monoclinic As1 Pd1 Te1 V2 (No. 11)
functional: DFT (r2SCAN)
density of states N(E) averaged over approximately E_F ± 0.2 eV: 0.687 states/eV per atom

α-As₂Te₃ (No. 12), -1.6% biaxial strain parallel to (100)
functional: HSE06+D3
maximum first-shell Te–neighbour separation r_max: 3.252 Å
lattice strain Δd/d_0 of the (100) planes: 1.028 %

rhombohedral C1 Hf2 Mg1 (No. 160), constrained to the MgTi₂C lattice
functional: PBEsol+SOC
density of states N(E) averaged over approximately E_F ± 0.2 eV: 0.664 states/eV per atom

orthorhombic Mo1 S3 (No. 63)
functional: rVV10
formation energy: -0.33 eV per atom
measured: Mo1 S3 (phase not stated): formation enthalpy = -61.2 kcal/mol, or -0.663 eV/atom (298 K)

trigonal Al2 As3 Bi3 Ga4 (No. 156)
functional: DFT-PBEsol
remark: without LO-TO splitting
highest optical phonon frequency at Γ: 306 cm-1

CsAg2CdF5 (Immm)
functional: DFT (r2SCAN)
atomic volume: 17.6 A^3/atom

LuGaF6 (R-3)
functional: hybrid DFT (HSE06)
formation energy: -3.53 eV per atom

monoclinic As2 O8 Pb1 Ti1 (No. 12)
functional: SCAN
remark: doubtful
reciprocal of the direction-averaged inverse hole effective mass: 1.210 m₀